Relaxed structures from a DFT study of these cases:
- a Ga vacancy with added 3 H near the interface of pseudomorphic Al0.25Ga0.75N on GaN(0001)
- a Ga vacancy near the interface of pseudomorphic Al0.25Ga0.75N on GaN(0001)

They can include metastable forms and reference structures, such as a clean host or a free molecule. Learned potentials proposed many of the starting structures, and made any amorphous part.

A periodic cell (Al20Ga139H3N160), relaxed in r2SCAN:
322
Lattice="12.7344 0 0 0 11.0283 0 0 0 25.7721" pbc="T T T"
N 3.182 1.837 0.671
N 6.366 1.838 0.716
N 9.55 1.837 0.671
N 12.733 1.838 0.716
N 1.588 4.593 0.716
N 4.775 4.593 0.717
N 7.956 4.593 0.716
N 11.143 4.593 0.716
N 3.182 7.353 0.716
N 6.366 7.351 0.67
N 9.549 7.353 0.716
N 12.732 7.351 0.67
N 1.591 10.107 0.716
N 4.772 10.107 0.716
N 7.959 10.107 0.716
N 11.139 10.107 0.715
Ga 1.595 0.921 1.338
Ga 4.768 0.921 1.338
Ga 7.963 0.92 1.338
Ga 11.136 0.92 1.338
Ga 3.182 3.669 1.338
Ga 6.366 3.675 1.35
Ga 9.549 3.669 1.338
Ga 12.733 3.675 1.35
Ga 1.585 6.435 1.338
Ga 4.779 6.435 1.338
Ga 7.952 6.435 1.338
Ga 11.146 6.435 1.339
Ga 3.182 9.189 1.349
Ga 6.365 9.183 1.338
Ga 12.733 9.183 1.338
Ga 9.549 9.189 1.35
N 1.594 0.918 3.295
N 4.773 0.918 3.294
N 7.961 0.918 3.294
N 11.142 0.918 3.294
N 0.001 3.674 3.302
N 3.183 3.672 3.294
N 6.367 3.674 3.302
N 9.551 3.672 3.295
N 1.59 6.432 3.294
N 4.777 6.433 3.294
N 7.957 6.433 3.295
N 11.145 6.433 3.295
N 0.001 9.187 3.294
N 3.184 9.189 3.301
N 6.367 9.187 3.295
N 9.551 9.189 3.302
Ga 0.001 1.835 3.93
Ga 3.184 1.836 3.933
Ga 6.367 1.835 3.929
Ga 9.551 1.835 3.932
Ga 1.593 4.594 3.929
Ga 4.774 4.594 3.928
Ga 7.96 4.594 3.929
Ga 11.143 4.594 3.928
Ga 9.552 7.35 3.929
Ga 0.001 7.351 3.932
Ga 3.184 7.35 3.928
Ga 6.367 7.351 3.933
Ga 1.592 10.108 3.93
Ga 4.776 10.108 3.929
Ga 7.959 10.108 3.929
Ga 11.145 10.108 3.929
N 0.003 1.836 5.886
N 3.186 1.836 5.888
N 6.369 1.834 5.885
N 9.553 1.834 5.886
N 1.595 4.594 5.885
N 4.776 4.593 5.883
N 7.962 4.593 5.886
N 11.146 4.593 5.884
N 0.004 7.351 5.886
N 3.185 7.351 5.884
N 6.369 7.351 5.888
N 9.554 7.35 5.887
N 1.594 10.108 5.885
N 4.777 10.108 5.885
N 7.961 10.108 5.885
N 11.147 10.108 5.885
Ga 1.594 0.917 6.522
Ga 4.777 0.917 6.521
Ga 7.961 0.917 6.52
Ga 11.147 0.917 6.52
Ga 0.004 3.674 6.52
Ga 3.185 3.674 6.521
Ga 6.367 3.672 6.516
Ga 9.556 3.672 6.515
Ga 1.596 6.431 6.521
Ga 4.775 6.43 6.517
Ga 7.962 6.431 6.518
Ga 11.148 6.43 6.516
Ga 0.004 9.189 6.52
Ga 3.185 9.188 6.521
Ga 6.369 9.191 6.518
Ga 9.554 9.191 6.518
N 1.596 0.917 8.477
N 4.778 0.917 8.476
N 7.962 0.917 8.476
N 11.149 0.918 8.475
N 0.006 3.674 8.477
N 3.187 3.674 8.475
N 6.367 3.671 8.473
N 9.559 3.67 8.47
N 1.598 6.431 8.475
N 4.776 6.43 8.47
N 7.964 6.43 8.478
N 11.152 6.429 8.471
N 0.006 9.189 8.475
N 3.187 9.188 8.478
N 6.37 9.192 8.473
N 9.556 9.193 8.475
Ga 0.006 1.835 9.114
Ga 3.187 1.837 9.113
Ga 6.369 1.832 9.113
Ga 9.556 1.832 9.11
Ga 1.598 4.594 9.114
Ga 4.776 4.594 9.111
Ga 7.964 4.582 9.088
Ga 11.149 4.592 9.107
Ga 0.01 7.352 9.108
Ga 3.188 7.35 9.115
Ga 6.363 7.354 9.096
Ga 9.565 7.353 9.094
Ga 1.597 10.108 9.116
Ga 4.777 10.109 9.113
Ga 7.961 10.109 9.112
Ga 11.152 10.11 9.11
N 6.37 7.349 11.049
N 0.007 1.835 11.069
N 3.188 1.838 11.065
N 6.371 1.831 11.069
N 9.556 1.832 11.063
N 1.601 4.596 11.07
N 4.778 4.596 11.066
N 7.967 4.569 11.05
N 11.148 4.592 11.063
N 3.192 7.349 11.069
N 9.567 7.348 11.054
N 0.012 7.352 11.061
N 1.597 10.11 11.072
N 4.779 10.11 11.068
N 7.96 10.108 11.07
N 11.156 10.111 11.066
Ga 7.966 6.398 11.587
Ga 1.6 0.919 11.713
Ga 4.776 0.919 11.713
Ga 7.963 0.919 11.714
Ga 11.15 0.92 11.708
Ga 0.009 3.674 11.699
Ga 3.189 3.674 11.713
Ga 6.364 3.671 11.692
Ga 9.562 3.666 11.7
Ga 1.602 6.433 11.712
Ga 4.782 6.432 11.714
Ga 11.162 6.428 11.692
Ga 0.01 9.188 11.711
Ga 3.188 9.188 11.707
Ga 6.362 9.191 11.707
Ga 9.563 9.198 11.685
H 7.862 7.651 13.282
N 0.006 3.675 13.645
N 6.367 3.696 13.631
N 7.94 6.665 13.59
N 9.563 9.205 13.637
N 1.628 0.936 13.671
N 4.746 0.944 13.669
N 7.993 0.948 13.673
N 11.12 0.946 13.665
N 3.187 3.64 13.67
N 9.557 3.655 13.655
N 1.571 6.448 13.668
N 4.792 6.443 13.665
N 11.212 6.439 13.653
N 0.006 9.155 13.671
N 3.19 9.19 13.652
N 6.369 9.156 13.666
Ga 0.01 1.84 14.293
Al 3.185 1.841 14.283
Ga 6.36 1.839 14.305
Al 9.561 1.835 14.287
Ga 1.598 4.594 14.296
Ga 4.769 4.599 14.309
Ga 11.158 4.589 14.298
Al 0.028 7.353 14.279
Ga 3.181 7.353 14.311
Ga 9.676 7.383 14.293
Ga 1.601 10.111 14.296
Ga 4.776 10.118 14.309
Ga 7.957 10.122 14.307
Ga 11.157 10.126 14.291
Ga 7.958 4.444 14.404
Al 6.26 7.374 14.398
N 3.174 1.848 16.173
N 9.568 1.825 16.173
N 0.003 1.872 16.246
N 7.939 4.499 16.242
N 1.557 4.577 16.248
N 11.18 4.571 16.246
N 12.73 7.349 16.17
N 6.283 7.412 16.192
N 9.64 7.439 16.217
N 1.619 10.092 16.249
N 11.117 10.092 16.245
N 6.35 1.875 16.252
N 4.801 4.58 16.253
N 3.16 7.385 16.258
N 4.728 10.118 16.255
N 7.984 10.104 16.252
H 8.773 6.928 16.412
Ga 7.958 0.94 16.85
Al 6.387 3.705 16.849
Al 3.185 9.188 16.849
Ga 1.601 0.923 16.855
Ga 4.76 0.931 16.858
Ga 11.141 0.924 16.855
Al 0.003 3.671 16.851
Ga 3.187 3.677 16.856
Ga 9.527 3.683 16.854
Ga 1.586 6.435 16.857
Ga 11.176 6.41 16.869
Ga 4.817 6.454 16.863
Ga 0.002 9.18 16.854
Ga 6.356 9.159 16.858
Al 9.543 9.233 16.859
H 7.833 6.376 17.881
N 6.359 3.675 18.749
N 12.73 3.674 18.742
N 3.177 9.19 18.744
N 9.543 9.193 18.742
N 1.621 0.938 18.812
N 4.733 0.944 18.817
N 7.988 0.943 18.81
N 11.109 0.934 18.812
N 3.177 3.639 18.814
N 9.552 3.633 18.817
N 1.547 6.449 18.814
N 11.171 6.449 18.814
N 4.791 6.45 18.829
N 12.729 9.149 18.811
N 6.358 9.165 18.826
N 7.909 6.444 18.901
Al 3.178 1.841 19.417
Ga 6.359 1.845 19.414
Al 9.549 1.835 19.413
Ga 12.732 1.843 19.417
Ga 1.582 4.591 19.418
Ga 4.776 4.593 19.419
Ga 7.948 4.558 19.426
Ga 11.143 4.584 19.421
Ga 3.173 7.358 19.416
Al 6.329 7.371 19.424
Ga 9.557 7.367 19.415
Al 12.731 7.352 19.419
Ga 1.594 10.105 19.415
Ga 4.761 10.113 19.416
Ga 7.952 10.112 19.418
Ga 11.135 10.106 19.418
N 3.177 1.839 21.306
N 9.548 1.836 21.304
N 6.359 7.355 21.312
N 12.727 7.352 21.306
N 6.363 1.875 21.376
N 12.73 1.875 21.375
N 1.553 4.575 21.376
N 4.803 4.574 21.38
N 7.922 4.571 21.382
N 11.171 4.575 21.377
N 3.175 7.391 21.377
N 9.543 7.389 21.369
N 1.618 10.09 21.374
N 4.734 10.092 21.378
N 7.988 10.091 21.377
N 11.104 10.088 21.374
Ga 1.594 0.922 21.977
Ga 4.763 0.923 21.977
Ga 7.961 0.923 21.977
Ga 11.132 0.921 21.977
Ga 3.179 3.668 21.979
Al 6.361 3.674 21.981
Ga 9.547 3.665 21.98
Al 12.73 3.675 21.98
Ga 1.579 6.436 21.978
Ga 4.773 6.436 21.978
Ga 7.944 6.435 21.979
Ga 11.142 6.436 21.978
Al 3.177 9.19 21.979
Ga 6.36 9.186 21.978
Al 9.544 9.19 21.978
Ga 12.73 9.182 21.978
N 1.623 0.938 23.934
N 4.737 0.939 23.935
N 7.991 0.939 23.935
N 11.104 0.937 23.934
N 3.179 3.635 23.936
N 9.548 3.634 23.936
N 6.363 3.675 23.874
N 12.731 3.675 23.872
N 1.552 6.452 23.935
N 4.806 6.452 23.936
N 7.921 6.452 23.935
N 11.173 6.452 23.934
N 12.73 9.149 23.934
N 3.179 9.19 23.872
N 6.363 9.15 23.936
N 9.547 9.188 23.87
Al 3.18 1.837 24.544
Ga 6.364 1.841 24.535
Al 9.548 1.836 24.545
Ga 12.731 1.841 24.535
Ga 1.585 4.592 24.535
Ga 4.775 4.592 24.535
Ga 7.952 4.591 24.535
Ga 11.143 4.592 24.535
Ga 3.179 7.356 24.535
Al 6.363 7.352 24.543
Ga 9.547 7.355 24.536
Al 12.73 7.351 24.544
Ga 1.592 10.106 24.535
Ga 4.768 10.107 24.535
Ga 7.959 10.106 24.534
Ga 11.135 10.105 24.535

A periodic cell (Al20Ga139H3N160), relaxed in r2SCAN:
322
Lattice="12.7344 0 0 0 11.0283 0 0 0 25.7721" pbc="T T T"
N 3.182 1.841 0.669
N 6.365 1.843 0.713
N 9.548 1.841 0.668
N 12.731 1.843 0.714
N 1.588 4.596 0.716
N 4.776 4.597 0.714
N 7.955 4.597 0.712
N 11.141 4.597 0.713
N 3.182 7.356 0.715
N 6.365 7.354 0.668
N 9.547 7.356 0.713
N 12.731 7.355 0.67
N 1.59 10.111 0.716
N 4.772 10.111 0.716
N 7.958 10.111 0.714
N 11.137 10.111 0.713
Ga 1.594 0.925 1.337
Ga 4.769 0.925 1.338
Ga 7.962 0.924 1.336
Ga 11.134 0.924 1.336
Ga 3.182 3.673 1.338
Ga 6.365 3.679 1.349
Ga 9.548 3.673 1.336
Ga 12.731 3.679 1.348
Ga 1.584 6.439 1.338
Ga 4.779 6.439 1.338
Ga 7.951 6.438 1.337
Ga 11.144 6.438 1.337
Ga 3.181 9.193 1.35
Ga 6.365 9.186 1.338
Ga 9.548 9.192 1.349
Ga 12.73 9.187 1.337
N 1.591 0.921 3.292
N 4.772 0.92 3.294
N 7.958 0.92 3.294
N 11.138 0.92 3.292
N 3.183 3.675 3.294
N 6.365 3.677 3.302
N 9.548 3.675 3.293
N 12.731 3.677 3.3
N 1.588 6.436 3.294
N 4.776 6.435 3.295
N 7.955 6.435 3.295
N 11.141 6.435 3.294
N 3.182 9.191 3.301
N 6.365 9.187 3.294
N 9.548 9.19 3.301
N 12.731 9.189 3.293
Ga 3.182 1.839 3.931
Ga 6.365 1.838 3.929
Ga 9.549 1.839 3.931
Ga 12.732 1.838 3.927
Ga 1.59 4.596 3.928
Ga 4.773 4.597 3.932
Ga 7.958 4.597 3.931
Ga 11.139 4.596 3.93
Ga 3.182 7.352 3.93
Ga 6.366 7.352 3.935
Ga 9.548 7.351 3.931
Ga 12.731 7.353 3.932
Ga 1.589 10.11 3.927
Ga 4.775 10.109 3.929
Ga 7.956 10.109 3.93
Ga 11.14 10.11 3.929
N 3.182 1.836 5.885
N 6.366 1.838 5.885
N 9.549 1.838 5.885
N 12.733 1.836 5.881
N 1.591 4.594 5.883
N 4.775 4.595 5.889
N 7.958 4.596 5.889
N 11.139 4.595 5.886
N 3.184 7.35 5.886
N 6.367 7.35 5.891
N 9.548 7.35 5.888
N 12.732 7.351 5.887
N 1.59 10.108 5.882
N 4.776 10.106 5.885
N 7.957 10.105 5.887
N 11.14 10.107 5.885
Ga 1.589 0.917 6.518
Ga 4.774 0.916 6.517
Ga 7.958 0.917 6.516
Ga 11.142 0.918 6.518
Ga 3.181 3.674 6.518
Ga 6.367 3.675 6.524
Ga 9.549 3.675 6.522
Ga 12.733 3.674 6.517
Ga 1.59 6.431 6.518
Ga 4.775 6.433 6.526
Ga 7.958 6.432 6.526
Ga 11.14 6.432 6.523
Ga -0.001 9.19 6.518
Ga 3.181 9.189 6.519
Ga 6.365 9.187 6.525
Ga 9.55 9.187 6.524
N 1.589 0.915 8.471
N 4.773 0.913 8.469
N 7.959 0.913 8.468
N 11.143 0.917 8.47
N 3.181 3.672 8.472
N 6.37 3.673 8.484
N 9.547 3.674 8.479
N 12.733 3.673 8.471
N 1.591 6.43 8.471
N 4.777 6.433 8.485
N 7.958 6.431 8.488
N 11.138 6.432 8.48
N 0 9.188 8.47
N 3.18 9.188 8.475
N 6.365 9.181 8.483
N 9.55 9.183 8.483
Ga -0.001 1.835 9.11
Ga 3.181 1.832 9.104
Ga 6.367 1.825 9.104
Ga 9.55 1.831 9.106
Ga 1.589 4.593 9.107
Ga 4.77 4.59 9.108
Ga 7.962 4.593 9.118
Ga 11.143 4.591 9.109
Ga 6.368 7.348 9.125
Ga 9.55 7.348 9.122
Ga 0.001 7.352 9.107
Ga 3.179 7.351 9.11
Ga 1.588 10.108 9.113
Ga 4.771 10.106 9.111
Ga 7.957 10.107 9.111
Ga 11.146 10.109 9.109
N 0.001 1.834 11.063
N 3.181 1.829 11.054
N 6.368 1.816 11.052
N 9.551 1.83 11.054
N 1.59 4.596 11.06
N 4.769 4.587 11.062
N 7.966 4.6 11.094
N 11.143 4.591 11.059
N 3.18 7.349 11.063
N 6.376 7.34 11.105
N 9.544 7.341 11.099
N 0 7.352 11.055
N 1.587 10.107 11.068
N 4.772 10.103 11.063
N 7.955 10.106 11.061
N 11.148 10.108 11.059
Ga 1.59 0.916 11.708
Ga 4.769 0.912 11.705
Ga 7.964 0.914 11.709
Ga 11.144 0.916 11.706
Ga 0 3.672 11.698
Ga 3.171 3.662 11.69
Ga 6.365 3.651 11.671
Ga 9.567 3.659 11.708
Ga 1.586 6.431 11.704
Ga 4.759 6.422 11.702
Ga 7.964 6.426 11.697
Ga 11.157 6.423 11.707
Ga 3.179 9.188 11.701
Ga 6.364 9.2 11.712
Ga 9.553 9.202 11.694
Ga 12.731 9.185 11.712
N 3.164 3.627 13.649
N 6.355 3.624 13.594
N 9.576 3.614 13.646
N 0.002 3.678 13.641
N 11.2 6.438 13.645
N 3.174 9.185 13.647
N 9.558 9.219 13.62
N 1.62 0.936 13.666
N 4.729 0.929 13.66
N 7.996 0.929 13.663
N 11.125 0.937 13.658
N 1.556 6.446 13.661
N 4.764 6.423 13.655
N 12.73 9.149 13.668
N 6.351 9.175 13.655
N 7.898 6.444 13.86
Ga 4.774 4.549 14.189
Ga 0.001 1.845 14.288
Al 3.177 1.834 14.272
Ga 6.361 1.798 14.288
Al 9.566 1.819 14.284
Ga 7.954 4.425 14.339
Ga 1.586 4.596 14.283
Ga 11.141 4.593 14.298
Al 0.007 7.349 14.285
Ga 3.158 7.35 14.287
Al 6.242 7.405 14.309
Ga 9.69 7.435 14.345
Ga 1.58 10.112 14.286
Ga 4.758 10.113 14.304
Ga 7.961 10.1 14.291
Ga 11.149 10.124 14.302
H 7.966 6.445 14.914
N 6.202 7.436 16.13
N 6.363 1.77 16.238
N 9.581 1.812 16.169
N 0.008 1.898 16.241
N 3.188 1.87 16.169
N 4.883 4.421 16.152
N 7.918 4.39 16.201
N 1.575 4.591 16.243
N 11.183 4.579 16.242
N 0.007 7.352 16.171
N 3.081 7.443 16.245
N 9.66 7.46 16.204
N 1.59 10.131 16.24
N 8.002 10.082 16.237
N 11.123 10.122 16.249
H 5.454 5.269 16.279
N 4.709 10.107 16.255
Ga 7.997 0.897 16.841
Ga 1.589 0.953 16.849
Al 6.467 3.535 16.849
Ga 9.535 3.683 16.831
Al 12.73 3.692 16.845
Ga 11.098 6.452 16.836
Ga 6.389 9.186 16.837
Al 9.561 9.162 16.834
Ga 12.712 9.181 16.844
Al 3.13 9.255 16.845
Ga 4.753 0.911 16.858
Ga 11.152 0.931 16.854
Ga 3.168 3.683 16.865
Ga 1.542 6.443 16.869
Ga 4.702 6.851 16.991
H 7.944 6.445 17.831
N 0.005 3.685 18.739
N 6.36 3.66 18.734
N 3.17 9.198 18.741
N 9.55 9.202 18.741
N 4.733 0.943 18.816
N 7.995 0.941 18.806
N 11.117 0.946 18.814
N 1.625 0.953 18.808
N 9.559 3.636 18.805
N 3.188 3.655 18.805
N 1.547 6.457 18.823
N 4.778 6.484 18.848
N 11.175 6.453 18.809
N 6.36 9.167 18.809
N 12.731 9.157 18.808
N 7.917 6.454 18.862
Al 3.183 1.846 19.415
Ga 6.367 1.832 19.419
Al 9.555 1.843 19.406
Ga 12.732 1.856 19.415
Ga 1.579 4.6 19.422
Ga 4.789 4.593 19.402
Ga 7.958 4.572 19.388
Ga 11.144 4.598 19.406
Al 6.362 7.381 19.426
Ga 9.565 7.372 19.394
Al 12.718 7.358 19.413
Ga 1.582 10.121 19.415
Ga 4.763 10.113 19.414
Ga 7.967 10.111 19.41
Ga 11.133 10.114 19.409
Ga 3.135 7.383 19.459
N 3.181 1.849 21.303
N 9.549 1.842 21.3
N 6.365 7.359 21.307
N 12.729 7.359 21.305
N 6.365 1.878 21.375
N 12.733 1.884 21.374
N 1.558 4.582 21.377
N 4.808 4.587 21.36
N 7.923 4.58 21.357
N 11.174 4.581 21.37
N 3.172 7.401 21.396
N 9.546 7.395 21.363
N 1.62 10.1 21.373
N 4.736 10.095 21.374
N 7.988 10.095 21.372
N 11.107 10.096 21.372
Ga 1.595 0.933 21.977
Ga 4.766 0.928 21.976
Ga 7.966 0.926 21.974
Ga 11.133 0.928 21.972
Ga 3.184 3.678 21.976
Al 6.368 3.682 21.969
Ga 9.547 3.674 21.967
Al 12.729 3.682 21.977
Ga 1.572 6.441 21.987
Ga 4.78 6.443 21.978
Ga 7.954 6.438 21.971
Ga 11.141 6.442 21.97
Al 3.177 9.204 21.987
Ga 6.365 9.192 21.977
Al 9.547 9.193 21.971
Ga 12.729 9.19 21.976
N 1.624 0.945 23.933
N 4.737 0.944 23.932
N 7.991 0.943 23.932
N 11.105 0.944 23.931
N 3.183 3.642 23.932
N 9.547 3.64 23.927
N 6.364 3.681 23.864
N 12.732 3.681 23.87
N 1.552 6.457 23.939
N 4.807 6.458 23.932
N 7.921 6.456 23.929
N 11.173 6.458 23.93
N 3.18 9.197 23.876
N 6.363 9.155 23.933
N 9.547 9.194 23.866
N 12.731 9.155 23.933
Al 3.182 1.843 24.543
Ga 6.365 1.848 24.531
Al 9.548 1.843 24.54
Ga 12.73 1.847 24.533
Ga 1.585 4.596 24.536
Ga 4.778 4.597 24.534
Ga 7.953 4.596 24.53
Ga 11.142 4.598 24.53
Ga 3.18 7.361 24.535
Al 6.365 7.356 24.541
Ga 9.547 7.36 24.531
Al 12.728 7.357 24.544
Ga 1.59 10.113 24.536
Ga 4.77 10.113 24.536
Ga 7.961 10.111 24.532
Ga 11.134 10.111 24.531

A periodic cell (Al20Ga139H3N160, charge +6), relaxed in r2SCAN:
322
Lattice="12.7344 0 0 0 11.0283 0 0 0 25.7721" pbc="T T T"
N 0.011 1.84 0.729
N 3.196 1.839 0.681
N 6.378 1.844 0.728
N 9.561 1.84 0.686
N 1.602 4.592 0.734
N 4.789 4.601 0.721
N 7.968 4.599 0.725
N 11.154 4.595 0.732
N 6.38 7.35 0.674
N 0.009 7.353 0.691
N 3.201 7.352 0.726
N 9.557 7.352 0.727
N 1.605 10.11 0.734
N 4.791 10.107 0.729
N 7.969 10.106 0.726
N 11.15 10.108 0.73
Ga 1.608 0.925 1.362
Ga 4.78 0.923 1.357
Ga 7.974 0.922 1.356
Ga 11.148 0.922 1.36
Ga 0.01 3.674 1.373
Ga 3.196 3.67 1.358
Ga 6.377 3.679 1.369
Ga 9.56 3.67 1.361
Ga 1.598 6.436 1.358
Ga 4.795 6.438 1.364
Ga 7.963 6.437 1.365
Ga 11.156 6.437 1.363
Ga 0.01 9.186 1.362
Ga 3.195 9.191 1.369
Ga 6.379 9.18 1.362
Ga 9.561 9.19 1.371
N 1.597 0.918 3.307
N 4.777 0.916 3.304
N 7.965 0.915 3.304
N 11.146 0.917 3.306
N 0.004 3.672 3.314
N 3.189 3.671 3.305
N 6.373 3.675 3.317
N 9.552 3.672 3.311
N 1.595 6.431 3.305
N 4.785 6.433 3.317
N 7.959 6.432 3.321
N 11.146 6.432 3.312
N 0.005 9.185 3.307
N 3.187 9.186 3.313
N 6.372 9.18 3.316
N 9.555 9.184 3.319
Ga 0.004 1.834 3.937
Ga 3.185 1.834 3.936
Ga 6.371 1.83 3.928
Ga 9.557 1.832 3.935
Ga 1.595 4.592 3.934
Ga 4.775 4.589 3.932
Ga 7.964 4.59 3.94
Ga 11.148 4.591 3.933
Ga 3.183 7.349 3.933
Ga 9.556 7.348 3.941
Ga 0.005 7.351 3.936
Ga 1.593 10.108 3.935
Ga 4.776 10.107 3.931
Ga 7.964 10.108 3.931
Ga 11.151 10.108 3.934
Ga 6.371 7.348 3.951
N 3.178 1.829 5.892
N 6.364 1.826 5.887
N 9.552 1.828 5.892
N 12.732 1.831 5.894
N 1.587 4.589 5.892
N 4.767 4.584 5.896
N 7.959 4.588 5.918
N 11.144 4.587 5.891
N 3.175 7.345 5.896
N 6.366 7.343 5.944
N 9.548 7.344 5.918
N 12.733 7.348 5.893
N 1.587 10.102 5.893
N 4.769 10.103 5.895
N 7.959 10.107 5.895
N 11.145 10.104 5.891
Ga 1.585 0.91 6.512
Ga 4.767 0.917 6.504
Ga 7.959 0.92 6.507
Ga 11.146 0.911 6.513
Ga -0.001 3.665 6.514
Ga 3.168 3.663 6.508
Ga 6.354 3.657 6.496
Ga 9.565 3.659 6.501
Ga 1.58 6.422 6.51
Ga 4.747 6.413 6.491
Ga 7.97 6.418 6.503
Ga 11.155 6.419 6.503
Ga 3.172 9.186 6.507
Ga 6.364 9.21 6.491
Ga 9.556 9.197 6.501
Ga 12.732 9.183 6.515
N 1.579 0.906 8.477
N 4.76 0.91 8.471
N 7.954 0.914 8.475
N 11.141 0.907 8.48
N 6.344 3.647 8.467
N 3.163 3.662 8.474
N 9.562 3.655 8.47
N 12.724 3.666 8.484
N 1.575 6.418 8.479
N 4.745 6.413 8.501
N 11.148 6.415 8.472
N 3.167 9.18 8.477
N 6.359 9.203 8.501
N 9.552 9.199 8.472
N 12.724 9.175 8.485
N 7.954 6.42 8.604
Ga 6.319 7.364 8.88
Ga 7.953 4.496 9.037
Ga 9.615 7.383 9.047
Ga 3.163 1.824 9.086
Ga 6.352 1.805 9.087
Ga 9.556 1.817 9.09
Ga 12.729 1.829 9.096
Ga 1.577 4.583 9.095
Ga 4.752 4.553 9.077
Ga 11.143 4.584 9.099
Ga 12.73 7.343 9.101
Ga 3.139 7.352 9.085
Ga 1.573 10.103 9.095
Ga 4.736 10.116 9.081
Ga 7.974 10.118 9.085
Ga 11.15 10.11 9.102
N 4.747 4.546 11.048
N 7.947 4.534 11.047
N 3.159 1.816 11.055
N 6.353 1.807 11.06
N 9.548 1.828 11.06
N 12.721 1.826 11.069
N 1.572 4.587 11.069
N 11.125 4.596 11.078
Ga 7.967 6.397 11.133
N 3.135 7.344 11.058
N 12.7 7.339 11.079
N 9.563 7.36 11.06
N 1.57 10.094 11.069
N 4.741 10.107 11.051
N 7.973 10.115 11.059
N 11.13 10.095 11.079
N 6.359 7.328 11.45
Ga 4.642 6.347 11.626
Ga 6.357 9.308 11.634
Ga 1.57 0.901 11.684
Ga 4.743 0.919 11.679
Ga 7.962 0.93 11.682
Ga 11.138 0.908 11.685
Ga 3.138 3.636 11.675
Ga 6.338 3.636 11.655
Ga 9.563 3.65 11.682
Ga 12.718 3.66 11.678
Ga 1.543 6.415 11.69
Ga 11.13 6.417 11.709
Ga 3.154 9.183 11.674
Ga 9.548 9.191 11.692
Ga 12.721 9.177 11.693
Al 6.321 7.346 13.42
N 6.346 3.638 13.613
N 12.709 3.67 13.645
N 3.168 9.17 13.643
N 1.603 0.915 13.661
N 4.722 0.913 13.658
N 7.985 0.926 13.662
N 11.106 0.919 13.659
N 3.152 3.614 13.652
N 9.543 3.626 13.656
N 1.519 6.437 13.674
N 4.739 6.404 13.66
N 11.105 6.452 13.719
N 12.719 9.137 13.671
N 6.355 9.186 13.655
N 9.532 9.164 13.677
N 7.812 6.457 14.148
Al 3.158 1.812 14.236
Ga 6.346 1.793 14.244
Al 9.557 1.813 14.243
Ga 4.75 4.541 14.204
Ga 3.141 7.34 14.229
Ga 4.751 10.092 14.243
Ga 12.726 1.827 14.258
Ga 7.938 4.476 14.253
Ga 1.569 4.578 14.254
Ga 11.128 4.579 14.276
Al 12.701 7.348 14.264
Ga 9.529 7.368 14.317
Ga 1.573 10.098 14.264
Ga 7.949 10.11 14.251
Ga 11.15 10.107 14.261
H 7.54 6.594 15.131
N 3.169 1.809 16.145
N 9.582 1.809 16.15
N 6.349 1.804 16.222
N 0.01 1.872 16.227
N 7.92 4.345 16.212
N 4.812 4.491 16.183
N 1.558 4.574 16.235
N 11.164 4.577 16.25
N 12.692 7.348 16.174
N 3.176 7.366 16.232
N 1.632 10.067 16.239
N 4.74 10.054 16.228
N 8.02 10.105 16.232
N 11.138 10.085 16.23
H 7.895 5.306 16.541
N 9.461 7.388 16.476
Ga 1.584 0.902 16.832
Ga 4.73 0.927 16.837
Ga 11.176 0.921 16.84
Ga 7.995 0.973 16.84
Ga 3.13 3.607 16.831
Al 6.335 3.568 16.832
Ga 9.602 3.607 16.844
Al 0.005 3.661 16.841
Ga 4.521 6.208 16.787
Ga 1.528 6.417 16.83
Al 3.175 9.174 16.841
Ga 11.195 6.382 16.923
Ga 0.013 9.182 16.857
Al 9.596 9.326 16.908
Ga 6.39 9.537 16.942
N 8.249 7.106 17.091
N 8.188 6.925 18.357
N 5.135 6.377 18.588
N 6.376 3.646 18.715
N 0.022 3.692 18.73
N 3.192 9.196 18.735
N 4.74 0.925 18.79
N 1.643 0.967 18.787
N 8.018 0.959 18.794
N 11.158 0.956 18.792
N 9.6 3.619 18.795
N 3.21 3.66 18.783
N 1.532 6.449 18.791
N 11.227 6.429 18.837
N 0.028 9.154 18.814
N 6.391 9.21 18.794
N 9.617 9.284 18.766
H 4.482 7.115 18.866
Al 6.532 7.434 19.33
Al 3.193 1.848 19.426
Ga 6.361 1.777 19.44
Al 9.61 1.8 19.434
Ga 0.028 1.872 19.434
Ga 4.809 4.528 19.444
Ga 1.599 4.583 19.445
Al 12.719 7.363 19.45
Ga 1.577 10.185 19.439
Ga 7.983 4.23 19.517
Ga 11.19 4.577 19.468
Ga 9.758 7.478 19.457
Ga 4.753 10.122 19.472
Ga 8.029 10.162 19.474
Ga 11.212 10.164 19.463
Ga 2.753 7.593 19.621
N 6.431 7.348 21.183
N 3.209 1.849 21.296
N 9.573 1.842 21.301
N 4.829 4.596 21.348
N 0.033 7.361 21.314
N 0.024 1.884 21.371
N 6.386 1.883 21.365
N 1.581 4.583 21.375
N 7.948 4.577 21.354
N 11.199 4.579 21.389
N 3.191 7.409 21.412
N 9.58 7.403 21.35
N 1.653 10.1 21.37
N 4.768 10.091 21.384
N 8.018 10.104 21.383
N 11.144 10.102 21.387
Ga 1.62 0.94 22.012
Ga 4.784 0.936 22.017
Ga 7.99 0.939 22.022
Ga 11.166 0.933 22.02
Al 0.025 3.673 22.015
Ga 3.196 3.671 22.01
Al 6.368 3.675 22.014
Ga 9.603 3.656 22.031
Ga 4.831 6.449 21.968
Ga 7.99 6.449 21.985
Ga 11.181 6.436 22.023
Ga 0.028 9.194 22.026
Al 3.206 9.232 22.048
Ga 6.4 9.187 21.993
Al 9.583 9.211 22.014
Ga 1.578 6.412 22.061
N 1.645 0.945 23.941
N 4.76 0.942 23.942
N 8.009 0.944 23.945
N 11.124 0.945 23.947
N 3.205 3.643 23.936
N 9.565 3.641 23.946
N 0.018 3.681 23.884
N 6.383 3.683 23.872
N 4.836 6.466 23.898
N 7.942 6.455 23.908
N 11.194 6.459 23.944
N 6.387 9.144 23.919
N 3.201 9.2 23.899
N 9.569 9.191 23.878
N 1.574 6.454 23.967
N 0.021 9.155 23.95
Ga 0.017 1.847 24.57
Al 3.201 1.842 24.572
Ga 6.383 1.848 24.57
Al 9.567 1.839 24.579
Ga 1.604 4.587 24.578
Ga 4.796 4.604 24.559
Ga 7.97 4.598 24.565
Ga 11.168 4.596 24.573
Al 0.014 7.361 24.585
Ga 3.208 7.363 24.567
Al 6.387 7.354 24.562
Ga 9.567 7.362 24.566
Ga 1.61 10.118 24.578
Ga 4.796 10.11 24.569
Ga 7.981 10.107 24.563
Ga 11.156 10.112 24.57
